Computed values

| Crystal | System | Functional | Remark | Result |
|---|---|---|---|---|
| β-Si$_{3}$N$_{4}$(0001) (6.0 NH$_{2}$/nm², 6.0 NH/nm²) | surface N atom (bonded to 2 H and Si, and to Al of the adsorbate; donating 2 H bonds to N; level with the adsorbate-free surface's top heavy atom) beside intact adsorbed AlMeCl2, adsorbed at a surface density of 0.67 × 10¹⁴ per cm² | HSE06 ΔSCF on r2SCAN+rVV10 geometries | its lab check passed, but had no case like this | core-level N 1s binding energy (from the vacuum level of the adsorbate-free surface, calibrated to one measured line) 402.97 eV; core-level N 1s binding-energy shift (relative to the substrate's own line) 2.53 eV |
| dried non-crystalline SiO$_{2}$ with strained, surface-exposed Si and free OH at an areal density of 1.4 nm⁻² | N atom (bonded to 2 H and N, and to Si of the surface) of intact adsorbed N2H4, adsorbed at a surface density of 0.69 × 10¹⁴ per cm² | r2SCAN ΔSCF on r2SCAN+rVV10 geometries | its lab check passed, but had no case like this; one small patch, and a learned potential made the glass; the surface is metastable, as it has a lower form | core-level N 1s binding energy (from the vacuum level of the adsorbate-free surface, calibrated to one measured line) 408.45 eV |